DFT results

formula; space group; system; functional; remark; surface energy [J/m²]
monoclinic Na2BaMo2O8 (20-1); C2/c, #15; -; r2SCAN; -; 0.27
tetragonal Ta4PtP (110); P4/mcc, #124; -; r2SCAN; -; 2.51
cubic Ba2FeSbO6 (211); Fm-3m, #225; -; r2SCAN+U; -; 1.23
orthorhombic SrFe2OS2 (031); Pmmn, #59; -; r2SCAN; -; 0.66
orthorhombic Hf3TiO2N4 (111); Ibca, #73; -; r2SCAN; -; 1.27
monoclinic BiRuTe (11-1); P21/c, #14; -; r2SCAN+rVV10; -; 1.24
half-Heusler LiCaP (331); -; -; r2SCAN; may be polar; 0.73
Au2SiTe3; Cc; (201) surface; r2SCAN+rVV10; may be polar; 0.44
orthorhombic SrAuAl4 (010); Cmcm, #63; -; r2SCAN; -; 0.92
rhombohedral ZnIn22SnO32 (0001); R3m, #160; -; r2SCAN+rVV10; -; 0.59
monoclinic Li3MgNiO2F3 (30-1); P2/m, #10; -; r2SCAN; -; 0.69
TiTaRe2; P4/mmm; (211) surface; r2SCAN; -; 3.53
orthorhombic Hf2AlSi2 (112); Immm, #71; -; r2SCAN; -; 1.51
rhombohedral Sb2TeSe2 (01-18); R3m, #160; -; r2SCAN; -; 0.18
orthorhombic KLi2Al3AsP3 (010); Imm2, #44; -; r2SCAN+rVV10; -; 0.84
orthorhombic TaMo3 (001); Imma, #74; -; r2SCAN; -; 3.03
cubic Cu3In7 (110); Im-3m, #229; -; r2SCAN; -; 0.56
orthorhombic Li2Si (100); Pnma, #62; -; r2SCAN; -; 0.32
tetragonal Re2IrAl2 (001); I4/mmm, #139; -; PBEsol; -; 3.04
tetragonal SrCa2PbSe3S (110); P4/mmm, #123; -; r2SCAN; -; 0.50
monoclinic Si5C2N4 (111); Cm, #8; -; r2SCAN; may be polar; 2.99
La3In5O12; Ia-3d; (100) surface; r2SCAN; may be polar; 1.30
monoclinic C5H8ON2F4 (10-1); C2/c, #15; -; r2SCAN+rVV10; -; 0.17
wurtzite-derived Mg2SbN3 (110); Cmc21, #36; -; r2SCAN+rVV10; -; 1.93
MnGe3O8; Cmmm; (010) surface; r2SCAN; -; 1.08
orthorhombic KTlRe2O8 (101); Pmn21, #31; -; r2SCAN; -; 0.17
rhombohedral LiGeN (01-12); R3m, #160; -; r2SCAN+rVV10; may be polar; 1.06
monoclinic Fr2GeO3 (110); C2/m, #12; -; r2SCAN; -; 0.23
cubic Bi2CdSe4 (311); Fd-3m, #227; -; r2SCAN; -; 0.33
rhombohedral Y2Cu3Zn8Ga6 (0001); R-3m, #166; -; PBEsol; -; 1.03
monoclinic AuSi2P3 (101); Cc, #9; -; r2SCAN+rVV10; -; 0.80
tetragonal MgGa2SiAs4 (110); I-4, #82; -; r2SCAN+rVV10; may be polar; 0.85